First-principles data

Compound; Symmetry; Case; Functional; Result
Mn₃Pd₅CuPb; C2/m; -; r²SCAN; V/N 15.4 Å³/atom
(100) AgCuAl₂S₄ surface; I-4; slab: large; the study of adsorption in HSE06 (starting from r2SCAN's structures); CO adsorption energy (HSE06) -0.52 eV